First-principles data

[r2SCAN] Suzuki phase Li6MgF8 (100): surface energy = 0.46 J/m²
[r2SCAN] Mg2Ti3 (Cmcm) (remark: the magnetic order is undecided): net moment = 0.00 μB per atom
[r2SCAN] NiAs-type RhBi: bulk modulus = 128 GPa
[r2SCAN] Zr2Mo2Si (P-1): density = 7.43 g/cm³, energy above competing phases = 100 meV/atom, cohesive energy = 5.88 eV/atom, states at Fermi level = 0.54 per eV per atom
[r2SCAN] Sr4CoP3 (P21/m): largest atomic moment = 1.71 μB, magnetisation = 0.00 T, lead of parallel spins over the best other order = -6.9 meV per magnetic atom
[r2SCAN+rVV10] BaSiF6 (R-3m): net moment = 0.00 μB per atom
[r2SCAN] Mg2Ga2O5 (P-1): energy of formation = -2.50 eV per atom
[r2SCAN] SrCaZnGeS5 (Pbca): volume = 22.6 Å³ per atom
[r2SCAN+rVV10] GeS3 (Pnma): volume = 27.1 Å³ per atom
[r2SCAN+rVV10] LaAgSb2O5 (Pca21): volume = 14.5 Å³ per atom
[r2SCAN+rVV10] YBiO (P-1): net moment = 0.00 μB per atom
[r2SCAN] ZnZrO3 (R3m): density = 5.71 g/cm³, energy above competing phases = 150 meV/atom, cohesive energy = 5.89 eV/atom
[r2SCAN+rVV10] Sc2SnO5 (C2/c), spin-paired calculation: density = 4.94 g/cm³, cohesive energy = 6.41 eV/atom
[r2SCAN+rVV10] Ge2S3F2 (P2): calculated least direct gap = 2.15 eV
[r2SCAN] Ca5Nb3O12 (P21/c): density = 4.43 g/cm³, energy above competing phases = 39 meV/atom, cohesive energy = 6.36 eV/atom
[r2SCAN] Ni2VTe2 (P4mm): largest atomic moment = 2.22 μB, magnetisation = 0.17 T, size of the spin polarisation at Fermi level = 34 %, lead of parallel spins over the best other order = 44 meV per magnetic atom